Calculated properties

N at the Σ9 (114)[1-10] symmetric tilt grain boundary in bcc W, 1.17 solute atoms per nm²; DFT-r2SCAN (remark: this method missed its lab check); ΔE_seg of the lowest-energy segregation site vs. the most stable bulk W site (negative = favourable): -2.61 eV